DFT results

When intermetallic U2Co3Al [P6_3/mmc, #194] is calculated with PBEsol, the lattice constant a is 5.054 Å, the lattice constant c is 7.581 Å, the density is 13.46 g/cm³ and the mean distance to the nearest neighbour is 2.512 Å. In experiments on U2Co3Al (P63/mmc), a = 5.12, c = 7.693 Å (MgZn2 type) and the density is 12.97 g/cm³ (MgZn2 type, X-ray density).
We ran PBEsol on intermetallic La3Pd2 [I4/mmm, #139] (fixed La3Cu2 cell) and found that its density of states within about 0.2 eV of the Fermi level is 1.076 states/eV per atom.
When intermetallic Co2InAg3Ru4 [Amm2, #38] is calculated with r²SCAN, the density of states within about 0.2 eV of the Fermi level is 0.649 states/eV per atom, the spin polarisation near the Fermi level is -15.98 % and the largest spin moment on one atom is 2.156 μB.
When barium tantalum iridium oxide (BaTaIrO6) [P312, #149] is calculated with r²SCAN, the volume is 15.6 Å³/atom.
We ran PET-OMat-S (machine-learned potential) on Ru2PdNi3GeSi2 [Ama2, #40] (pressurized to 1.5 GPa) and found that its volume is 12.6 Å³/atom.
When intermetallic RhAgNiAl5 [P3m1, #156] (pressurized to 2 GPa) is calculated with optB88-vdW, the theoretical band gap is 0.00 eV.
When AlGa [R-3m] (-1% biaxial strain in the (0001) plane) is calculated with r²SCAN (remark: doubtful: the k-mesh, or the interpolation on it, may be too coarse), the energy relative to the unstrained cell is 1.630 meV/atom and the mean in-plane stress, positive in tension is -1.560 GPa.
When cadmium zirconium oxide (Cd2Zr3O8) [C2/m, #12] (ε_biax = +1.5% in the (010) plane) is calculated with PBEsol, the energy relative to the unstrained cell is 3.884 meV/atom and the mean in-plane stress, positive in tension is 3.168 GPa.
When barium palladium antimonide (BaPd2Sb2) [C2/m, #12] (pressurized to 3 GPa) is calculated with BLYP, the density of states within about 0.2 eV of the Fermi level is 0.408 states/eV per atom.
When lead gold fluoride (PbAuF5) [P-1, #2] is calculated with SevenNet-0 (machine-learned potential) (remark: doubtful: it relaxed to a cell whose proportions differ from the given one's by over 8%), the shear modulus (Hill average) is 8.23 GPa, the Young's modulus (Hill average) is 20.11 GPa, the Poisson's ratio (Hill average) is 0.222, the longitudinal speed of sound in a polycrystal is 2.113 km/s, the transverse speed of sound in a polycrystal is 1.263 km/s and the elastic Debye temperature is 146.4 K.
When Mg4Sn2S3Te3 [P3m1, #156] is calculated with r²SCAN, the density is 4.696 g/cm³, the mean distance to the nearest neighbour is 2.811 Å, the lattice constant a is 4.040 Å, the lattice constant c is 20.36 Å and the mean distance from the Mg site to its first shell of neighbours is 2.790 Å.
When barium ruthenium antimonide (BaRu2Sb2) [I4/mmm, #139] is calculated with PBEsol, the volume is 23.4 Å³/atom.